DFT results

According to DFT (PBEsol), HfZr4CN4 (space group Imm2) has a DOS near EF (about ±0.2 eV) of 0.310 states/eV per atom.
At the revPBE level, Lu4IrAuAg2 (space group R-3m, #166) (-3.6% strain applied along the [0001] axis) shows an atomic volume of 21.3 Å^3/atom.
According to DFT (PBEsol), Zn4GeSiO8 (space group I-4) (remark: doubtful) has a harmonic mean of the directional hole effective masses of 2.946 m0.
According to rev-vdW-DF2, WMoP2Br2 (space group P-6m2) has a DOS near EF (about ±0.2 eV) of 0.991 states/eV per atom.
At the MACE-MPA-0 (machine-learned potential) level, Nb3AlC2 (space group P63/mmc, #194) shows an atomic volume of 13.7 Å^3/atom.
At the DFT (PBE) level, Mg2TiSn3O10 (space group Cm) (remark: doubtful) shows a harmonic mean of the directional hole effective masses of 2.615 m0.
According to DFT (PBE), Cs2MoNaF6 (space group Fm-3m, #225) (-1.2% equibiaxial strain in (111)) has a largest local spin magnetic moment μ_spin of 1.700 μ_B, a strain energy of 1.109 meV atom⁻¹ and a mean biaxial stress (tension positive) of -0.823 GPa.
According to DFT (PBE), ZrTiV2Co4Si4 (space group Pm, #6) (ε_biax = +2% in the (001) plane, all other strains zero) has a mean nearest-neighbour (NN) spacing of 2.401 Å, a minimum first-shell coordination distance d_min of Si of 2.277 Å and a maximum first-shell bond length around silicon of 2.748 Å.